Simulation summary

According to r2SCAN meta-GGA, Ca$_4$OCl$_6$ (P6$_3$mc, no. 186) has an average Bader volume of Ca of 13.1 Å^3, an average Bader volume of O of 15.5 Å^3 and an average Bader volume of Cl of 29.1 Å^3.

At the r2SCAN meta-GGA level, Rh$_5$Zn$_4$Ga (P4/mmm, no. 123) shows an average Bader volume of Rh of 16.2 Å^3, an average Bader volume of Zn of 10.5 Å^3 and an average Bader volume of Ga of 10.5 Å^3.

According to r2SCAN meta-GGA, MnPd$_9$Sb$_2$ (P4/mmm, no. 123) has an average Bader volume of Mn of 11.3 Å^3, an average Bader volume of Pd of 16.0 Å^3 and an average Bader volume of Sb of 16.9 Å^3.

According to r²SCAN+U, PbMnF$_4$ (C2/c, no. 15) has an average Bader volume of Pb of 21.0 Å^3, an average Bader volume of Mn of 10.2 Å^3 and an average Bader volume of F of 14.1 Å^3.

At the r²SCAN+rVV10 level, La$_2$TeS$_2$ (P$\bar{3}$m1, no. 164) shows an average Bader volume of La of 22.2 Å^3, an average Bader volume of Te of 45.4 Å^3 and an average Bader volume of S of 30.4 Å^3.

At the r2SCAN meta-GGA level, HfIn$_2$ (Cmmm, no. 65) shows an average Bader volume of Hf of 18.1 Å^3 and an average Bader volume of In of 23.6 Å^3.

At the r²SCAN+U level, KTiVF6 (C2/c) shows an average Bader volume of K of 20.6 Å^3, an average Bader volume of Ti of 8.2 Å^3, an average Bader volume of V of 10.9 Å^3 and an average Bader volume of F of 16.5 Å^3.

At the r2SCAN meta-GGA level, Y$_3$Mg$_3$PtSi$_2$ (P$\bar{6}$2m, no. 189) shows an average Bader volume of Y of 16.9 Å^3, an average Bader volume of Mg of 6.9 Å^3, an average Bader volume of Pt of 47.1 Å^3 and an average Bader volume of Si of 37.0 Å^3.

At the r2SCAN meta-GGA level, Ni$_8$Sn (I4/mmm, no. 139) shows an average Bader volume of Ni of 11.1 Å^3 and an average Bader volume of Sn of 14.4 Å^3.

According to r2SCAN meta-GGA, Pt$_8$InAl$_2$ (C2/m, no. 12) has an average Bader volume of Pt of 18.3 Å^3, an average Bader volume of In of 13.5 Å^3 and an average Bader volume of Al of 4.6 Å^3.

According to r²SCAN+U+rVV10, NaAgMnBr$_4$ (Imma, no. 74) has an average Bader volume of Na of 9.2 Å^3, an average Bader volume of Ag of 20.1 Å^3, an average Bader volume of Mn of 15.4 Å^3 and an average Bader volume of Br of 37.3 Å^3.

According to r2SCAN meta-GGA, La$_2$CoPt (Amm2, no. 38) has an average Bader volume of La of 23.2 Å^3, an average Bader volume of Co of 22.1 Å^3 and an average Bader volume of Pt of 28.2 Å^3.

At the r2SCAN meta-GGA level, Ba$_2$OsO$_5$ (Pnma, no. 62) shows an average Bader volume of Ba of 22.5 Å^3, an average Bader volume of Os of 9.9 Å^3 and an average Bader volume of O of 13.1 Å^3.

According to r2SCAN meta-GGA, W$_4$Al$_{11}$ (P$\bar{1}$, no. 2) has an average Bader volume of W of 33.8 Å^3 and an average Bader volume of Al of 9.2 Å^3.

At the r2SCAN meta-GGA level, AcAg$_3$Sc$_4$O$_{12}$ (Im$\bar{3}$, no. 204) shows an average Bader volume of Ag of 14.3 Å^3, an average Bader volume of Sc of 8.2 Å^3, an average Bader volume of Ac of 19.0 Å^3 and an average Bader volume of O of 12.4 Å^3.

According to r²SCAN+rVV10, C$_{15}$H$_{14}$N$_2$ (Fdd2, no. 43) has an average Bader volume of C of 10.3 Å^3, an average Bader volume of H of 6.1 Å^3 and an average Bader volume of N of 16.7 Å^3.

At the r2SCAN meta-GGA level, Sc$_3$Zn$_2$Sn (Cmmm, no. 65) shows an average Bader volume of Sc of 12.7 Å^3, an average Bader volume of Zn of 24.4 Å^3 and an average Bader volume of Sn of 32.2 Å^3.

According to r²SCAN+rVV10, SrV$_2$F$_{12}$ (P$\bar{4}$m2, no. 115) has an average Bader volume of Sr of 16.1 Å^3, an average Bader volume of V of 5.7 Å^3 and an average Bader volume of F of 14.8 Å^3.

According to r2SCAN meta-GGA, Mg$_{14}$NbZn (Amm2, no. 38) has an average Bader volume of Mg of 15.7 Å^3, an average Bader volume of Nb of 68.9 Å^3 and an average Bader volume of Zn of 33.9 Å^3.

At the r2SCAN meta-GGA level, VRh$_2$Pt (P4/mmm, no. 123) shows an average Bader volume of V of 9.1 Å^3, an average Bader volume of Rh of 14.7 Å^3 and an average Bader volume of Pt of 17.0 Å^3.

At the r2SCAN meta-GGA level, YCoGe$_3$ (I4mm, no. 107) shows an average Bader volume of Y of 15.7 Å^3, an average Bader volume of Co of 14.4 Å^3 and an average Bader volume of Ge of 19.1 Å^3.

According to r2SCAN meta-GGA, Ca$_2$Pd$_2$Al (C2/c, no. 15) has an average Bader volume of Ca of 14.7 Å^3, an average Bader volume of Pd of 30.8 Å^3 and an average Bader volume of Al of 17.4 Å^3.

At the r²SCAN+rVV10 level, InSnF$_3$ (P2$_1$/m, no. 11) shows an average Bader volume of In of 25.6 Å^3, an average Bader volume of Sn of 22.1 Å^3 and an average Bader volume of F of 14.6 Å^3.

According to r2SCAN meta-GGA, La$_2$ScRh$_3$Sb$_4$ (P$\bar{4}$m2, no. 115) has an average Bader volume of La of 23.3 Å^3, an average Bader volume of Sc of 12.3 Å^3, an average Bader volume of Rh of 22.6 Å^3 and an average Bader volume of Sb of 25.9 Å^3.

At the r2SCAN meta-GGA level, La$_6$PdAu$_2$N (P2$_1$/c, no. 14) shows an average Bader volume of La of 26.9 Å^3, an average Bader volume of Pd of 30.8 Å^3, an average Bader volume of Au of 37.8 Å^3 and an average Bader volume of N of 15.8 Å^3.

At the r2SCAN meta-GGA level, Sr$_2$Pd$_3$PtGe$_4$ (P$\bar{4}$m2, no. 115) shows an average Bader volume of Sr of 18.0 Å^3, an average Bader volume of Pd of 21.3 Å^3, an average Bader volume of Pt of 23.8 Å^3 and an average Bader volume of Ge of 18.4 Å^3.

According to r2SCAN meta-GGA, Sc$_6$Rh$_2$O (P2$_1$/c, no. 14) has an average Bader volume of Sc of 13.2 Å^3, an average Bader volume of Rh of 36.6 Å^3 and an average Bader volume of O of 12.5 Å^3.

At the r2SCAN meta-GGA level, K$_3$GeF$_7$ (P4/mbm, no. 127) shows an average Bader volume of K of 19.2 Å^3, an average Bader volume of Ge of 5.3 Å^3 and an average Bader volume of F of 15.1 Å^3.

At the r²SCAN+rVV10 level, Cs$_3$RuO$_3$ (Cmcm, no. 63) shows an average Bader volume of Cs of 34.2 Å^3, an average Bader volume of Ru of 22.3 Å^3 and an average Bader volume of O of 16.9 Å^3.

At the r2SCAN meta-GGA level, Pt$_3$AuB (C2/m, no. 12) shows an average Bader volume of Pt of 16.6 Å^3, an average Bader volume of Au of 17.7 Å^3 and an average Bader volume of B of 5.7 Å^3.

According to r2SCAN meta-GGA, Co2Ga9 (P21/c) has an average Bader volume of Co of 13.3 Å^3 and an average Bader volume of Ga of 15.6 Å^3.

At the r²SCAN+U level, Ca$_2$AlVO$_5$ (Cm, no. 8) shows an average Bader volume of Ca of 11.6 Å^3, an average Bader volume of Al of 3.6 Å^3, an average Bader volume of V of 7.6 Å^3 and an average Bader volume of O of 14.6 Å^3.